Computed values

crystal & case & theory & remark & NQCC C_Q for ¹⁷O [MHz] \\
\hline
a-InGaZnO (In:Ga:Zn = 5:1:3) & O atom (bonded to 3 In at 2.10 to 2.15 Å), defect-free, quenched sample 1 & HSE06 on r2SCAN geometries & such values missed their lab check; a learned potential made the glass & 3.93 \\
amorphous InGaZnO4 (cooled at 270 K/ps) & O atom (bonded to 1 In, 1 Ga and 1 Zn; 3.85 Å from the defect) at an O vacancy holding one H (charge -1; as H on metal; the missing O was bonded to 1 In and 2 Ga; nearest metals Ga at 1.7 Å, Ga at 1.8 Å, In at 2.5 Å, Ga at 3.4 Å and Zn at 3.4 Å) & LAK on r2SCAN geometries & such values missed their lab check; a learned potential made the glass; metals trap two of the electrons, and in HSE06 such forms are almost never as stable as charge +1; includes a lasting rearrangement of the glass & 4.85 \\
amorphous In-Ga-Zn oxide (In:Ga:Zn = 1:3:2) & O atom (bonded to 2 Ga and 1 Zn; 3.07 Å from the defect) at an O vacancy (charge 0; the missing O was bonded to 1 In and 3 Ga; nearest metals Ga at 1.4 Å, Ga at 1.5 Å, Ga at 2.4 Å, In at 2.4 Å and Ga at 3.2 Å) & LAK on r2SCAN geometries & such values missed their lab check; a learned potential made the glass; the sign means little, as η is near 1 & -3.98 \\
amorphous In-Ga-Zn oxide (In:Ga:Zn = 1:2:1) & O atom (bonded to 2 In and 1 Ga; 2.76 Å from the defect) at an O vacancy (charge 0; the missing O was bonded to 1 In, 1 Ga and 1 Zn; nearest metals Ga at 1.6 Å, Zn at 1.8 Å, In at 2.0 Å, Zn at 3.4 Å and Ga at 3.5 Å) & HSE06 on r2SCAN geometries & such values missed their lab check; a learned potential made the glass & -3.63 \\
a-InGaZnO (In:Ga:Zn = 3:1:1) & O atom (bonded to 2 In, 1 Ga and 1 Zn at 1.94 to 2.21 Å), defect-free, quenched sample 2 & HSE06 on r2SCAN geometries & such values missed their lab check; a learned potential made the glass & 1.77 \\
a-InGaZnO (In:Ga:Zn = 2:1:1) & O atom (bonded to 2 In and 1 Zn; 3.09 Å from the defect) at interstitial H (charge -1; as H on metal; nearest metals Ga at 1.6 Å, Zn at 2.4 Å, In at 2.7 Å, In at 3.3 Å and In at 3.3 Å) & LAK on r2SCAN geometries & such values missed their lab check; a learned potential made the glass; usually not the lowest form at this charge & 4.99 \\
a-InGaZnO (In:Ga:Zn = 4:2:3) & O atom (bonded to 1 Ga and 2 Zn; 3.97 Å from the defect) at an O vacancy holding two H (charge +2; as one H on metal and a hydroxyl; the missing O was bonded to 3 In and 1 Zn; nearest metals In at 2.0 Å, Zn at 2.1 Å, In at 2.3 Å, In at 2.7 Å and Ga at 3.1 Å) & HSE06 on r2SCAN geometries & such values missed their lab check; a learned potential made the glass & 6.09 \\